DFT results

We ran sX-LDA on Br2 H6 S1 Se1 [R3m] (+1% biaxial strain in the (0001) plane, other dimensions held) and found that its theoretical minimum direct band gap is 5.073 eV.
We ran GGA-PBEsol on Li10Zn4O9 [P42/nmc] (+1% biaxial strain in the (001) plane) and found that its theoretical minimum direct band gap is 2.345 eV.
We ran GLLB-SC on a sheet of Bi2O2ClBr (-2% biaxial strain in its plane) and found that its theoretical minimum direct band gap is 5.329 eV.
When Cd1 Te1 [Pnma] is calculated with B3PW91, the theoretical minimum direct band gap is 2.001 eV. In the lab, Cd1 Te1 (zincblende, F-43m) shows a band gap of 1.4 eV.
When C14H12F12I2N2 [P-1] (at 6 GPa) is calculated with HSE06+D3(BJ), the theoretical minimum direct band gap is 5.101 eV.
We ran OFR2 on C₂HCl₅ [Pnma] (at 2 GPa) and found that its theoretical minimum direct band gap is 4.631 eV.
When HfSi5N8 [I-4] (+3% biaxial strain in the (001) plane) is calculated with evGW0@r2SCAN, the theoretical minimum direct band gap is 4.843 eV.
We ran DD-r2SCANH on orthorhombic CaZrO₃ and found that its theoretical minimum direct band gap is 6.484 eV.